Computed values

Compound & Space group & System & Functional & Drop in kink creation energy on geometry optimisation [meV] & Number of extra broken bonds per kink relative to the straight step (3.28 Å cutoff) \\
\hline
tungsten (W) & Im$\bar{3}$m, no. 229 & kink in the [1$\bar{1}$1]-oriented step on the (110) surface, derived from the unreconstructed high-index (11 7 $\bar{2}$) face with one kink every 7.3 Å and 8.7 Å wide terraces & GGA-PBEsol & 31 & 0.67 \\